Crystal, Case, Method, Remark, Result
InGaZnO4 (amorphous), "In atom (neighbours O at 2.02, 2.05, 2.06, 2.08 and 2.63 Å; nearest metal Ga at 3.14 Å), defect-free, quenched sample 7", HSE06 ΔSCF on r²SCAN geometries, not checked against measurements; a learned potential made the glass, In 3d core-level binding energy shift relative to the In average in the defect-free film -0.28 eV
In2O3 (amorphous), "In atom (neighbours O at 2.08, 2.16, 2.21, 2.21, 2.23 and 2.27 Å; nearest metal In at 3.23 Å), defect-free, quenched sample 2", HSE06 ΔSCF on r²SCAN geometries, not checked against measurements; a learned potential made the glass, In 3d core-level binding energy shift relative to the In average in the defect-free film -0.09 eV
"amorphous mixed oxide of indium, gallium and zinc in the atomic proportions 2:1:1", metal atom (of those within 4 Å) whose 1s level changes most at an O vacancy (charge +2), HSE06 ΔSCF on r²SCAN geometries, "not checked against measurements; a learned potential made the glass; without the cell's charged background, about 0.2 eV higher per unit of positive charge; some sites include a lasting rearrangement of the glass", mean In 3d core-level binding-energy shift over the 6 sites bonded to 4 O (relative to the In mean in the defect-free film) 0.65 eV; mean In 3d core-level binding-energy shift over the 5 sites bonded to 5 O (relative to the In mean in the defect-free film) 0.50 eV
"amorphous mixed oxide of indium, gallium and zinc in the atomic proportions 2:1:2", "In atom (with a share of the trapped electrons; neighbours O at 2.16, 2.26, 2.28, 2.34 and 2.65 Å; nearest metal Ga at 2.59 Å; 4.85 Å from the defect) at interstitial H (charge -1; as a hydroxyl; nearest metals Zn at 2.3 Å, Ga at 2.5 Å, Ga at 2.5 Å, Zn at 2.6 Å and Zn at 2.8 Å)", LAK ΔSCF on r²SCAN geometries, "not checked against measurements; a learned potential made the glass; metals trap two of the electrons, and in HSE06 such forms are almost never as stable as charge +1; without the cell's charged background, about 0.2 eV higher per unit of positive charge", In 3d core-level binding energy shift relative to the In average in the defect-free film -0.11 eV
amorphous In-Zn mixed oxide with a molar In-to-Zn ratio of 1:1, "In atom (neighbours O at 2.08, 2.18, 2.22 and 2.24 Å; H at 1.80 Å; nearest metal Zn at 3.00 Å; 1.8 Å from the defect) at an O vacancy holding two H (charge 0; as two H on metals; the missing O was bonded to 2 In and 1 Zn; nearest metals Zn at 1.9 Å, In at 2.0 Å, In at 2.1 Å, In at 3.1 Å and In at 3.4 Å)", LAK ΔSCF on r²SCAN geometries, not checked against measurements; a learned potential made the glass; includes a lasting rearrangement of the glass, In 3d core-level binding energy shift relative to the In average in the defect-free film 0.17 eV
"amorphous mixed oxide of indium, gallium and zinc in the atomic proportions 5:1:3", "In atom (neighbours O at 2.07, 2.18, 2.19, 2.29 and 2.47 Å; H at 1.83 Å; nearest metal Zn at 2.86 Å; 1.83 Å from the defect) at interstitial H (charge -1; as H on metal; nearest metals In at 1.8 Å, Zn at 1.9 Å, In at 2.3 Å, Ga at 2.5 Å and Zn at 3.4 Å)", HSE06 ΔSCF on r²SCAN geometries, "not checked against measurements; a learned potential made the glass; usually not the lowest form at this charge; without the cell's charged background, about 0.2 eV higher per unit of positive charge", In 3d core-level binding energy shift relative to the In average in the defect-free film -0.01 eV
"amorphous mixed oxide of indium, gallium and zinc in the atomic proportions 3:1:2", "In atom (neighbours O at 2.07, 2.12, 2.15, 2.23 and 2.28 Å; nearest metal In at 3.28 Å; 3.01 Å from the defect) at an O vacancy (charge +2; the missing O was bonded to 3 In and 1 Zn; nearest metals Zn at 1.9 Å, In at 1.9 Å, In at 2.6 Å, In at 2.9 Å and In at 3.0 Å)", LAK ΔSCF on r²SCAN geometries, "not checked against measurements; a learned potential made the glass; without the cell's charged background, about 0.2 eV higher per unit of positive charge", In 3d core-level binding energy shift relative to the In average in the defect-free film 0.49 eV
amorphous In-Zn mixed oxide with a molar In-to-Zn ratio of 2:1, "In atom (with a share of the trapped electrons; neighbours O at 2.04, 2.18 and 2.31 Å; nearest metal In at 2.71 Å; 3.06 Å from the defect) at interstitial H (charge -1; as a hydroxyl; nearest metals Zn at 2.2 Å, In at 2.6 Å, Zn at 2.9 Å, In at 3.1 Å and In at 3.1 Å)", r²SCAN ΔSCF, "not checked against measurements; a learned potential made the glass; the structure isn't a minimum in HSE06; it may ionize in a larger cell; metals trap two of the electrons, and in HSE06 such forms are almost never as stable as charge +1; includes a lasting rearrangement of the glass; without the cell's charged background, about 0.2 eV higher per unit of positive charge", In 3d core-level binding energy shift relative to the In average in the defect-free film -0.11 eV